First-principles data

Calculations on Rb2SnBr2Cl4 in No. 139 with r2SCAN+rVV10 yield an energy separation ΔE to the next valence band of 0.00 eV.
With r²SCAN, we obtain for Ru2RhGa3 in Cmmm a real relative permittivity (n² − k²) at 633 nm of 3.7 and an ε2 at 633 nm of 9.2.
With r²SCAN, we obtain for intermetallic YAu4Bi in No. 191 a calculated band gap Eg of 0.0 eV.
Calculations on CaNpTcO6 in P-31c with r2SCAN shifted to the HSE06 gap yield a refractive index extrapolated to infinite wavelength of 2.31, an optical dielectric constant of 5.32, a RI at 589 nm of 2.52, a Δn (long-wavelength limit) of 0.435, a birefringence (λ = 589 nm) of 0.628 and an absorption threshold for vertical transitions at α = 1 μm⁻¹ of 2.46 eV.
Calculations on CoTi5N6 (cobalt titanium nitride) in No. 12 with r²SCAN yield a DOS(EF) of 0.35 per eV per atom.
Calculations on intermetallic Co2NiGa2 in No. 63 with r2SCAN with spin–orbit coupling yield a spin-only saturation magnetization μ₀M_s of 0.52 T.
Calculations on intermetallic La2Ag5Al3 in No. 115 with r²SCAN yield a ħω_p of 3.61 eV, an rms band velocity at the Fermi level of 4.26 ×10⁵ m/s, a resistivity–mean free path product (ρλ) of 17.5 ×10⁻¹⁶ Ω m², a minimum unscreened plasma frequency of 2.86 eV, a maximum Drude plasma frequency of 3.92 eV and a resistivity scaling figure of merit ρλ for the best axis of 14.8 ×10⁻¹⁶ Ω m².
With r2SCAN+rVV10, we obtain for Y5Sb4S in No. 87 a L* value of 67, an a* (CIELAB colour) of -1, a b* (CIELAB color) of 0.00 and a chroma (C*ab) of 1.
Calculations on Ge2O3(SO4) in No. 31 with r2SCAN+rVV10 shifted to the HSE06 gap yield an a-axis refractive index at 589 nm of 1.63, a refractive index n along [010] at λ = 589 nm of 1.65 and a refractive index along the c axis at 589 nm of 1.63.
Calculations on Sr2LaInO (strontium lanthanum indium oxide) in No. 123 with r2SCAN+rVV10 yield a 5d orbital population per La atom (occupied states) of 2.1, an EF-referenced center of mass of the occupied La 5d partial DOS of -1.93 eV, a 4f orbital population per La atom (occupied states) of 0.2, an EF-referenced center of mass of the occupied La 4f partial DOS of -2.38 eV, a 5s orbital population per In atom (occupied states) of 1.4 and an EF-referenced center of mass of the occupied In 5s partial DOS of -5.06 eV.
With r²SCAN, we obtain for CoSc2IO8 in Cmmm an abs(m_spin) on Co (SOC) of 2.88 μB.
With HSE06, we obtain for YbMnO4 (ytterbium manganese oxide) in No. 141 a maximum absolute local magnetic moment on Mn (atomic-sphere integration) of 1.54 μB and a maximum absolute local magnetic moment on Yb (atomic-sphere integration) of 0.99 μB.